a-InGaZnO$_{4}$ (low density, 4.75 g/cc), In atom (bonded to 4 O and 1 H; to 4 O without the defect; 2.12 Å from the defect) at interstitial H (charge -1; as H on metal; nearest metals Zn at 1.7 Å, In at 2.1 Å, Zn at 2.9 Å, In at 2.9 Å and Ga at 3.3 Å) by r2SCAN (remark: such values missed their lab check, which had only other elements; a learned potential made the glass; usually not the lowest form at this charge) => quadrupole coupling C_Q of ¹¹⁵In -259 MHz, field-gradient asymmetry η 0.73